First-principles data

the gas-phase reaction Si(OCH3)3(CH2CH2CH3) + cyclo[NHSiH2NHSiH2] → Si(OCH3)2(CH2CH2CH3)(NHSiH2NHSiH2OCH3), second reactant: a molecular model of a silazane ring of two Si; surface modeled: silicon nitride
functional: ωB97M-V//ωB97X-D3(BJ)
remark: not checked against measurements; a structure keeps a stray imaginary mode
reaction enthalpy at 298 K: -116.2 kJ/mol
Gibbs energy of reaction at 100 °C and 1 bar: -52.1 kJ/mol
Gibbs energy of reaction at 200 °C and 1 bar: -33.6 kJ/mol
Gibbs energy of reaction at 300 °C and 1 bar: -15.1 kJ/mol
Gibbs energy of reaction at 400 °C and 1 bar: 3.4 kJ/mol